Calculated properties

1T-VS2 in P-3m1 (-0.5% (10-10) biaxial strain) was studied in rev-vdW-DF2, where its density of electronic states g(E) within roughly 0.2 eV on either side of the Fermi level equals 0.719 states/eV per atom, its mean Fermi speed equals 3.205 10⁵ m/s, its energy difference ΔE with respect to the unstrained lattice equals 0.413 meV per atom and its avg. in-plane stress (+ = tension) equals -0.656 GPa. Within r2SCAN, AlCoRhMn in F-43m is found to have a density of electronic states g(E) within roughly 0.2 eV on either side of the Fermi level of 0.494 states/eV per atom, a mean Fermi speed of 2.459 10⁵ m/s, a spin polarization near E_F of 21.86 %, a G_VRH of 103.6 GPa, a Young's modulus E in the Hill approximation of 258.8 GPa and an elastic tensor component C11 of 266.7 GPa.